DFT results

[r2SCAN] tantalum niobium carbide TaNb5C6 [Amm2, #38]: formation energy = -0.27 eV/atom
[r2SCAN] Tl-Ga compound TlGa2 [I4/mmm, #139]: density = 8.344 g/cm³, mean distance to the nearest neighbour = 2.943 Å, lattice constant a = 3.436 Å, lattice constant c = 11.59 Å, mean distance from the Tl site to its 14 nearest neighbours = 3.379 Å
[BEEF-vdW] Pt-Ni compound Pt2Ni3 [Immm, #71] (remark: doubtful: it includes the strain energy of another functional's geometry): formation energy = -0.04 eV/atom
[r²SCAN+D3(BJ)] HSbSe2 [C2/m, #12]: formation energy = -0.17 eV/atom
[PBEsol] Hf-Mg-Ti-Bi compound HfMgTi2Bi2 [I4mm, #107]: shear modulus (Hill average) = 26.30 GPa, Young's modulus (Hill average) = 70.96 GPa, elastic constant C11 = 110.2 GPa, elastic constant C12 = 65.40 GPa, elastic constant C13 = 52.60 GPa, elastic constant C33 = 146.2 GPa
[PET-MAD-S 1.6+D3(BJ) (machine-learned potential)] strontium magnesium hydride Sr2MgH6 [P-3m1, #164], +2% uniaxial strain along [11-20]: volume = 12.0 Å³/atom
[PBEsol] uranium iridium carbide U2IrC2 [I4/mmm, #139]: lowest optical phonon at the zone centre (negative if imaginary) = 98.09 cm⁻¹
[PBEsol] Li2MgS2SiTe2 [C2, #5] (remark: doubtful): electron effective mass = 0.52 m_e
[r²SCAN+rVV10] NSi3 [Cmmm, #65], at 1.5 GPa: longest distance from N to its first shell of neighbours = 1.113 Å, change in volume = -16.90 %
[PBEsol] tungsten tantalum boride W3TaB4 [Amm2, #38], +1% biaxial strain in the (100) plane: volume = 10.6 Å³/atom
[r²SCAN+D3(BJ)] lanthanum indium telluride La3InTe6 [R3m, #160]: volume = 37.5 Å³/atom
[SG4] SeSn2Te2 [Cmc2_1, #36]: formation energy = -0.28 eV/atom
[r2SCAN] Ag-Cu-Bi compound AgCu2Bi4 [R-3m, #166]: bulk modulus = 66 GPa
[PBEsol+D3(BJ)] indium sulfide InS [Pnnm, #58], +1.5% uniaxial strain along [001] (remark: doubtful): electron effective mass = 0.45 m_e [measured: unstrained InS (orthorhombic, Pnnm): electron mass 0.4 m_e]
[LDA] titanium oxide Ti2O3 [Ia-3, #206]: density of states within about 0.4 eV of the Fermi level = 0.843 states/eV per atom, spin polarisation near the Fermi level = 14.36 %, largest spin moment on one atom = 0.730 μB
[r2SCAN] CdCu2S2SiTe2 [C2, #5]: volume = 23.2 Å³/atom